DFT results

GeSn₂ (Pnma) was studied in r²SCAN, where its magnetization M equals 0.0 μB per atom.
AlBiO₃ (Pca2₁) was studied in r²SCAN, where its magnetization M equals 0.0 μB per atom.
Fe₉Si (I4₁/a) was studied in r²SCAN, where its magnetization M equals 2.3 μB per atom.
Within r²SCAN, MgAl3O (P4/nmm) is found to have a magnetization M of 0.0 μB per atom.
HfMgZn₂ (R3m) was studied in r²SCAN (remark: the magnetic order is undecided), where its magnetization M equals 0.2 μB per atom.
Ta6Nb5Ir (Immm) was studied in r²SCAN, where its magnetization M equals 0.0 μB per atom.
Ba₃P₄Sc₂ (I4₁/acd) was studied in r²SCAN, where its magnetization M equals 0.0 μB per atom.
Within r2SCAN+rVV10, CCuNbO₅ (Pccn) is found to have a magnetization M of 0.0 μB per atom.
FeTe₂Tl (P2₁/c) was studied in r2SCAN+rVV10, where its magnetization M equals 0.0 μB per atom.
BaS₆Sb₂Sn (P2₁/m) was studied in r²SCAN, where its magnetization M equals 0.0 μB per atom.
Within r²SCAN, MoOS₃Sr₂ (P1) is found to have a magnetization M of 0.0 μB per atom.
Within r²SCAN, Ag₄₃Sc₂₉Ta₈ (I-42m) is found to have a magnetization M of 0.0 μB per atom.